Computed values

Calculations on orthorhombic SrCaAu<sub>2</sub> (Pmma, no. 51) with r²SCAN yield a bulk modulus of 47 GPa.

Calculations on cubic HgRh<sub>2</sub>S<sub>4</sub> (Fd-3m, no. 227) with r²SCAN yield a bulk modulus of 108 GPa.

With r²SCAN, we obtain for tetragonal Al<sub>2</sub>SeS<sub>2</sub> (I4<sub>1</sub>md, no. 109) a bulk modulus of 33 GPa.

With r²SCAN, we obtain for orthorhombic Cu<sub>2</sub>TiS<sub>4</sub> (Imma, no. 74) a bulk modulus of 82 GPa.

Calculations on monoclinic Cs<sub>4</sub>KBi<sub>4</sub> (C2/m, no. 12) with r2SCAN+rVV10 yield a bulk modulus of 13 GPa.

Calculations on ThCr2Si2-type BaNi<sub>2</sub>As<sub>2</sub> with r²SCAN yield a bulk modulus of 70 GPa.

With r2SCAN+rVV10, we obtain for tetragonal Li<sub>2</sub>AgSn<sub>2</sub> (I4<sub>1</sub>/amd, no. 141) a bulk modulus of 51 GPa.

With r2SCAN+rVV10, we obtain for kutnohorite CaMn(CO<sub>3</sub>)<sub>2</sub> a bulk modulus of 100 GPa.